Simulation summary

Formula	Space group	System	Functional	Remark	Result
a-InGaZnO (In:Ga:Zn = 4:1:1)	-	O atom (bonded to 2 In and 2 Zn; 2.46 Å from the defect) at an O vacancy (charge +2; the missing O was bonded to 2 In and 2 Zn; nearest metals In at 2.0 Å, Zn at 2.4 Å, In at 2.7 Å, Zn at 2.8 Å and In at 3.4 Å)	DFT (r2SCAN)	such values missed their lab check; a learned potential made the glass; includes a lasting rearrangement of the glass	¹⁷O quadrupole coupling constant (C_Q) -2.61 MHz; ηQ 0.42
HfN	#225	silicon atoms randomly occupying hafnium lattice sites, Hf-site fraction 12%, overall site fraction 5.8/100	DFT-PBEsol	-	root-mean-square displacement of atoms from their ideal lattice positions 0.18 Å; largest principal strain against the perfect crystal at equal volume (in any cell, uncertain by up to 2 points) 0.4 %
Hf(NMe2)4 adsorbed on amorphous HfO2 with 6.7 OH per nm²	-	coverage 0.84 per nm², reacted: HfC8H25N4 (with H from the surface, on Hf and O)	ωB97M-V//r²SCAN+rVV10	not checked against measurements; one small patch, and a learned potential made the glass; other products may be lower	reactive adsorption energy relative to the gas-phase molecule (negative = exothermic) -3.25 eV
bare Si(001)-2×1 surface with one Ge atom buried just below the reaction site	-	reaction AsH3(g) → AsH2* + H* (dissociative adsorption) at the two atoms of one dimer (bare Si and bare Si), 2.36 nm² slab cell	RPBE//r²SCAN+rVV10	r2SCAN+rVV10 missed its lab check on barriers	Ea (relative to the adsorbed state) 0.54 eV; energy of the transition state above the separated reactants 0.09 eV; reverse barrier 1.97 eV
amorphous In-Ga-Zn oxide (In:Ga:Zn = 2:2:1)	-	O atom (bonded to 1 In, 1 Ga and 1 Zn; 3.80 Å from the defect) at interstitial H (charge -1; as a hydroxyl; nearest metals Ga at 2.4 Å, In at 2.6 Å, In at 2.6 Å, In at 2.6 Å and In at 2.9 Å)	HSE06 on r²SCAN geometries	such values missed their lab check; a learned potential made the glass; it may ionize in a larger cell; metals trap two of the electrons, and in HSE06 such forms are almost never as stable as charge +1	¹⁷O quadrupole coupling constant (C_Q) 6.21 MHz
reaction Ni(CH2CHCH2)(Cp)* → Ni(cyclo[CCHCHCHCH])(CH2CHCH2)* + H* on Al/Ni-terminated NiAl(110) precovered with 12.8 Al per nm²	-	simulation cell of 0.94 nm² in the surface plane	r²SCAN+rVV10//rev-vdW-DF2	the same calculation in rev-vdW-DF2 missed its lab check on clean surfaces' barriers; it binds differently on the clean surface	ΔΔE_TS (covered − clean, each vs. gas phase) 0.35 eV
Ir(111) surface, no adsorbates or surface termination groups	-	reaction C5H5* → C5H4* + H* (ligand's decomposition on a metal; following CpH → C5H5* + H), 1.02 nm² slab cell	r²SCAN+rVV10	-	QTAIM (Bader) charge of the reacting H atom at the transition state 0.04 e
t-phase Hf0.75Zr0.25O2 (P42/nmc) with 6.25% Ga (cation-site basis) and 1.56% compensating O vacancies (O-site basis)	-	stress-free, Hf23Zr7Ga2O63 SQS supercell, one configuration	DFT (LDA)	not checked against measurements; the tetragonal cell is distorted, and is tetragonal only on average; the cell is held, and may deform if free	average high-frequency dielectric constant ε∞ 5.16
TiN	Fm-3m	in shear on (001) along [100], other stresses relaxed	DFT (r2SCAN)	-	true (Cauchy) shear stress when sheared by 1.4% 2.58 GPa; true (Cauchy) shear stress when sheared by 3.5% 6.37 GPa; true (Cauchy) shear stress when sheared by 7% 12.5 GPa; true (Cauchy) shear stress when sheared by 10.5% 18.5 GPa; true (Cauchy) shear stress when sheared by 14% 24.3 GPa; true (Cauchy) shear stress when sheared by 17.5% 29.8 GPa
reaction CH2(SiH3)2(g) + e⁻ → SiH3CH2SiH2⁺(g, rearranged) + H⁻(g) + e⁻	-	parent molecule: 1,3-disilapropane	r²SCAN-D4//ωB97X-D3(BJ)	not checked against measurements	thermochemical threshold at 0 K 9.73 eV
Sc–Cu pair (neutral atoms, isolated)	-	lowest electronic state obtained, classical binary collision, repulsive part of the potential only, copper on scandium at rest, incident energy in the lab frame	scalar-relativistic r²SCAN	not checked against measurements	nuclear stopping cross section per target atom at a projectile energy of 241 eV 372 eV Å²; nuclear stopping cross section per target atom at a projectile energy of 724 eV 671 eV Å²; nuclear stopping cross section per target atom at a projectile energy of 2414 eV 1190 eV Å²; nuclear stopping cross section per target atom at a projectile energy of 7241 eV 1820 eV Å²
InGaZnO4 in a low-density amorphous state at 5.53 g/cm³	-	Ga atom (bonded to 5 O; 3.92 Å from the defect) at an O vacancy holding one H (charge +1; as H on metal; the missing O was bonded to 3 In and 1 Ga; nearest metals Ga at 1.9 Å, In at 2.2 Å, In at 2.4 Å, In at 2.6 Å and Zn at 3.3 Å)	DFT (r2SCAN)	not checked against measurements; a learned potential made the glass; includes a lasting rearrangement of the glass; without the cell's charged background, about 0.2 eV higher per unit of positive charge; with the core hole its sign may differ	initial-state Ga 1s core-level binding energy shift relative to the Ga average in the defect-free film 0.05 eV; Ga 1s binding energy shift without final-state effects, relative to the same atom in the absence of the defect -0.02 eV
the gas-phase dissociation AsOCl → AsO + Cl	-	-	ωB97M-V//ωB97X-D3(BJ)	not checked against measurements	bond dissociation energy D_0 3.44 eV
amorphous SiO2 surface with 4.1 OH groups per nm²	-	band of the antisymmetric N-C stretch of CH3 bonded to N (mixed with the rock of CH3 bonded to N; one mode per cell) at the reacting site after the step O-H* + SiMe3(NMe2) → O-SiMe2(NMe2)* + CH4, lateral cell size 1.5 nm²	r²SCAN+rVV10	not checked against measurements; one small patch, and a learned potential made the glass; noisy force constants; the product may have lower forms	IR band intensity per simulation cell (electric field along the surface normal) 8.3 km/mol
C–Fe pair (neutral atoms, isolated)	-	lowest-energy state found, classical scattering from the repulsive branch, as a function of c.m. collision energy	scalar-relativistic PBE0	not checked against measurements	MTCS at 100 eV 1.77 Å²; MTCS at 300 eV 1.05 Å²; MTCS at 1000 eV 0.490 Å²; MTCS at 3000 eV 0.201 Å²
diamond cubic Si	#227	Ga at a substitutional site next to Fe in an interstitial position, charge 0, spin 3/2, about C3v symmetry, nucleus: Ga with 4 Si at 2.33 to 2.44 Å and 1 Fe at 2.49 Å, part of the defect, 2.49 Å from the atom with the most spin	r²SCAN on HSE06 geometries	-	Voronoi spin population of the atom 0.043 electrons
gaseous FeF(CO)	-	name: carbonylfluoroiron	PBE0-D3(BJ)//ωB97X-D3(BJ)	not checked against measurements; not a one-electron transition, so may not be a spectrum's first strong band	IE_v 8.85 eV
gas-phase ligand exchange Nb((CH3)3CN)(N(CH3)2)3 + SiH2Cl2 → Nb((CH3)3CN)(N(CH3)2)2Cl + SiH2ClN(CH3)2	-	-	transition-state theory with Eckart tunneling on PW6B95-D3(BJ)//ωB97X-D3(BJ)	not checked against measurements; overstated, as the saddle lies below the reactants	log₁₀ of the second-order rate constant (cm³ molecule⁻¹ s⁻¹) in the infinite-pressure limit at 100 °C -15.8; log₁₀ of the second-order rate constant (cm³ molecule⁻¹ s⁻¹) in the infinite-pressure limit at 200 °C -15.9; log₁₀ of the second-order rate constant (cm³ molecule⁻¹ s⁻¹) in the infinite-pressure limit at 300 °C -15.9; log₁₀ of the second-order rate constant (cm³ molecule⁻¹ s⁻¹) in the infinite-pressure limit at 400 °C -15.9
Si substituting for Co at the coincidence interface of Si-terminated CoSi2(111) with Ti(0001)	-	substituting for Co 1.6 Å from the interface plane, one antisite atom per 0.86 nm², matched at 7:12 surface cells, rotated by 10.9°, Ti strained by -2.2% and -2.2%	DFT (r2SCAN)	not checked against measurements; an idealized interface, with no sites tried inside the Ti; the partner has distorted; the host has moments that may be an artifact; the interface was relaxed in a higher electronic state	segregation energy from substitutional solution in the CoSi2 bulk (negative when the solute is bound) -0.12 eV
the gas-phase dissociative ionization e⁻ + SiBrI3 → SiBrI2 + I⁺ + 2 e⁻	-	-	CCSD(T)//ωB97X-D3(BJ)	not checked against measurements	thermochemical threshold at 0 K 13.05 eV
adsorbed layer of H atoms on Ru(0001)	-	simulation cell of 1.02 nm² in the surface plane	RPBE//rev-vdW-DF2	-	mean reaction energy per adsorbate for forming the adlayer from H2(g), at 1.0 nm⁻² -0.47 eV; mean reaction energy per adsorbate for forming the adlayer from H2(g), at 3.9 nm⁻² -0.47 eV; mean reaction energy per adsorbate for forming the adlayer from H2(g), at 7.9 nm⁻² -0.44 eV; mean reaction energy per adsorbate for forming the adlayer from H2(g), at 9.8 nm⁻² -0.43 eV; mean reaction energy per adsorbate for forming the adlayer from H2(g), at 11.8 nm⁻² -0.42 eV; mean reaction energy per adsorbate for forming the adlayer from H2(g), at 13.8 nm⁻² -0.41 eV
gas-phase dissociation Zr(NMe2)2(OH)2⁻ → Zr(NMe2)2(OH)⁻ + OH	-	-	ωB97M-V//ωB97X-D3(BJ)	not checked against measurements; the ion is at best metastable	dissociation energy D_0 4.81 eV
Nb2CP	P63/mmc	r2SCAN structure	r²SCAN + Boltzmann transport with a constant mean free path	not checked against measurements	Δρ⊥/ρ0 (orbital, averaged over three axes, Bλ = 100 T·nm) 1.2 %; Δρ⊥/ρ0 (orbital, averaged over three axes, Bλ = 1000 T·nm) 31 %; relative resistivity change from orbital motion in a longitudinal magnetic field, averaged over three axes at Bℓ = 100 T nm 0.43 %; relative resistivity change from orbital motion in a longitudinal magnetic field, averaged over three axes at Bℓ = 1000 T nm 12 %
magnesium-doped wurtzite ZnO (4.17% of cation sites)	-	stress-free, Zn46Mg2O48 SQS supercell, one configuration	DFT (LDA)	not checked against measurements	thickness-extensional coupling factor squared, k_t² 7.9 %
HfCl4 adsorbed on graphite(0001)	-	0.77 intact molecules per nm²	r²SCAN+rVV10	-	nearest nonbonded approach of adsorbate Hf to surface C 4.05 Å; largest change in Hf-Cl bond length on adsorption 0.003 Å
polar orthorhombic (Pca21) Hf0.5Zr0.5O2 with Gd on 6.25% of the cation sites and compensating vacancies on 1.56% of the O sites	-	(111) film at +2% biaxial strain, one quasi-random Hf15Zr15Gd2O63 cell, lowest unconstrained path found for polarization reversal in 32 formula units	r²SCAN+rVV10	4f levels left out	saddle-point volume per cation site 34.44 Å^3; computed bandgap (at the transition state) 4.13 eV
monoclinic Ga2O3	-	C on the O site, Cs-symmetric center with net charge -1 at a 3-coordinated oxygen position	PBEsol at r²SCAN's lattice	-	mean separation of the defect's carbon atom from 3 neighbouring gallium atoms 1.877 Å
adsorbate-free W (110) facet	-	C atom (bonded to 3 H and O; one of 4 alike) of intact adsorbed Hf(OMe)4, θ = 0.88 nm⁻²	PBEsol ΔSCF on r²SCAN+rVV10 geometries	its lab check passed, but had no case like this	C 1s core-level binding energy relative to EF (calibrated against one experimental peak) 285.99 eV
amorphous In-Ga mixed oxide with a molar In-to-Ga ratio of 1:1	-	In atom (neighbours O at 2.04, 2.06, 2.13, 2.18 and 2.27 Å; nearest metal Ga at 3.01 Å; 5.11 Å from the defect) at an O vacancy (charge +1; the missing O was bonded to 2 In and 1 Ga; nearest metals In at 2.0 Å, Ga at 3.1 Å, In at 3.1 Å, Ga at 3.2 Å and Ga at 3.2 Å)	LAK on r²SCAN geometries	a learned potential made the glass; this form is never the stable one in HSE06	l = 0 component of the spin population in the atom's PAW augmentation sphere 0.004 electrons; p-orbital spin population in the atom's PAW sphere 0.002 electrons; d-projected spin population within the atomic PAW sphere 0.001 electrons
P42/nmc HfO2 containing 3.12% uncompensated V_O per O site	-	lattice-matched to the (001) plane of the polar phase at 0% biaxial strain, in its own lowest-energy orientation, Hf32O62 supercell	r²SCAN+rVV10	-	crystallographic density 10.533 g cm⁻³; effective polar-mode frequency 143 cm-1
monoclinic ZrO2	P21/c	Ti on Zr's site, charge +1, spin 1/2, about C1 symmetry	PBEsol on HSE06 geometries	a lower, rearranged state exists	summed spin population Σρ(O) 1.07 electrons; summed spin population Σρ(Ti) -0.03 electrons; summed spin population Σρ(Zr) -0.04 electrons
second transition state in the aqueous cleavage of the Si-O bond of SiH(OH)2-OSiH3 (a cluster model of hydrogen silsesquioxane) by acid hydrolysis with H3O⁺	-	3 further explicit waters, etchant at 1 mol/L, associative path; at this point: Si-O breaks and H transfer	ωB97M-V/SMD//B3LYP-D4	-	Wiberg bond index of the Si–O bond to the leaving group 0.34; IAO charge on the central Si atom 1.65 e; intrinsic atomic orbital (IAO) charge of the departing oxygen -0.85 e